Computed values

Task: estimate the r2SCAN result for an extra gold atom in CH2-bridged organosilicate glass (SiCOH) with a CH2 bridge fraction of 0.25 (defect charge -1, energetically preferred site of each cell, arithmetic mean over cells) (remark: this method missed its lab check; the glass is a bond-switching model).
Answer: separation of the gold atom from its closest neighbor 1.60 Å